Simulation summary

1. single Mo adatom at a densely packed step edge of Cu(100): transition-state theory on r2SCAN+rVV10 (remark: this method missed its lab check on barriers; the adatom is metastable, as it's lower once it enters or rearranges the surface) edge-diffusion jump rate per path along the base of the step at 25 °C 4.2e+07 s⁻¹, edge-diffusion jump rate per path along the base of the step at 100 °C 3.8e+08 s⁻¹, edge-diffusion jump rate per path along the base of the step at 250 °C 4.7e+09 s⁻¹, edge-diffusion jump rate per path along the base of the step at 400 °C 1.9e+10 s⁻¹
2. single Rh adatom at an Co-substituted A-type step of Rh(111), with every second edge atom replaced by Co: transition-state theory on PBEsol (remark: the same calculation in r2SCAN+rVV10 missed its lab check on barriers; the added element's arrangement is assumed) edge-diffusion jump rate per path along the base of the step at 25 °C 0.012 s⁻¹, edge-diffusion jump rate per path along the base of the step at 100 °C 11 s⁻¹, edge-diffusion jump rate per path along the base of the step at 250 °C 26000 s⁻¹, edge-diffusion jump rate per path along the base of the step at 400 °C 1.9e+06 s⁻¹
3. single Ir adatom at an In-substituted A-type step of Ir(111), with every second edge atom replaced by In: transition-state theory on RPBE with r2SCAN+rVV10's prefactor (remark: the same calculation in r2SCAN+rVV10 missed its lab check on barriers; the adatom is metastable, as it's lower once it enters or rearranges the surface; the added element's arrangement is assumed) edge-diffusion jump rate per path along the base of the step at 25 °C 2.3e-07 s⁻¹, edge-diffusion jump rate per path along the base of the step at 100 °C 0.0017 s⁻¹, edge-diffusion jump rate per path along the base of the step at 250 °C 43 s⁻¹, edge-diffusion jump rate per path along the base of the step at 400 °C 12000 s⁻¹